Computed values

Calculations on an ordinary Si-Si bond with one extra O, near the interface of Si₄O₅N₂ with Si(001) (0.1 Å into the a-Si₄O₅N₂ from interface 2) with DFT-r2SCAN (remark: one site in one model; a lower state of another sort isn't counted; the defect moves or rebonds away from this site; not checked against measurements) yield a dissociation energy for release of a free O atom, defect charge q = 0 in both initial and final states of 6.33 eV, a BE relative to gas-phase atomic O (EF − EV = 0 in Si, positive = favorable binding) of 6.33 eV, a dissociation energy to release a free O atom with the Fermi level at midgap of Si (positive if bound) of 6.33 eV and a binding energy Eb with respect to a free O atom (EF at the Si CBM, Eb > 0 if bound) of 6.33 eV.